First-principles data

VZnCd2Sn3 [C2/m]
functional: PBEsol
remark: not the ground state
⟨dNN⟩ (Sn site, 10-fold coordination): 3.021 Å

silicon diselenide [I4/mcm, no. 140]
functional: rev-vdW-DF2
me*: 0.53 mₑ